DFT results

We ran HSE06 on C6H16Cl2GeN8 in C2/c and found that its calculated smallest direct gap is 4.42 eV and its calculated band gap in the presence of spin-orbit coupling is 4.37 eV.

When V2(PO4)3 in P2_1/c is calculated with HSE06, the calculated smallest direct gap is 1.99 eV.

When CrAt3 in R-3 is calculated with HSE06, the calculated smallest direct gap is 1.43 eV.

We ran HSE06 on Cs3Tl3CuBr8 in C2/m and found that its calculated smallest direct gap is 1.48 eV and its calculated band gap in the presence of spin-orbit coupling is 1.45 eV.

We ran HSE06 on C14H17ClN2O3 in P-1 and found that its calculated smallest direct gap is 2.80 eV and its calculated band gap in the presence of spin-orbit coupling is 2.79 eV.

We ran HSE06 on La6CrGe2Se14 in P1 and found that its calculated smallest direct gap is 1.62 eV.

When magnesium sulphite in P2_1/c is calculated with r2SCAN, the calculated smallest direct gap is 5.61 eV.

We ran HSE06 on KNaCuCl3 in Cmcm and found that its calculated smallest direct gap is 4.14 eV and its calculated band gap in the presence of spin-orbit coupling is 4.10 eV.

We ran HSE06 on Rb2AsP2 in Fmmm and found that its calculated smallest direct gap is 1.20 eV and its calculated band gap in the presence of spin-orbit coupling is 1.16 eV.

We ran HSE06 on Li4Ge9O20 in C2 and found that its calculated smallest direct gap is 5.13 eV and its calculated band gap in the presence of spin-orbit coupling is 5.10 eV.

We ran r2SCAN on Ca2OsN4 in P21 and found that its calculated smallest direct gap is 2.01 eV and its calculated band gap in the presence of spin-orbit coupling is 1.92 eV.

When KTl2AsCl6 in R-3 is calculated with r2SCAN+rVV10, the calculated smallest direct gap is 3.80 eV and the calculated band gap in the presence of spin-orbit coupling is 3.51 eV.